DFT results

## rock-salt magnesium monoxide, Vac_Mg-Ga_Mg pair, charge +1, spin 1, about C2v symmetry, nucleus: Ga with 6 O at 1.97 to 2.10 Å, part of the defect, 3.57 Å from the atom with the most spin
HSE06 results
remark: the isotropic part lacks core polarization
principal ⁶⁹Ga hyperfine value (smallest in size): -1.94 MHz
principal ⁶⁹Ga hyperfine value (middle in size): -2.40 MHz
principal ⁶⁹Ga hyperfine value (largest in size): -2.82 MHz